Calculated properties

crystal	symmetry	case	functional	ΔE_f [eV]
monoclinic Y3Sc4InN8	Pm	neutral V_Y defect (site 3 of 3), 32-atom supercell, referenced to the pure elements	GGA-PBE	8.65
monoclinic Cd5S2SeTe2	Cm	neutral Li_i defect, 30-atom supercell, referenced to the pure elements	r²SCAN	-0.32
orthorhombic Cs2Rb2Cl3Br	Pmm2	neutral V_Cs defect (site 2 of 2), +0.8% equibiaxial strain parallel to (100) ({110} of the underlying tetragonal lattice), 32-atom simulation cell, pure elements as reservoirs	GGA-PBE	4.19
hexagonal ScCd3	P6_3/mmc	neutral V_Sc defect, supercell of 24 atoms, under cadmium-rich conditions	GGA-PBEsol	0.58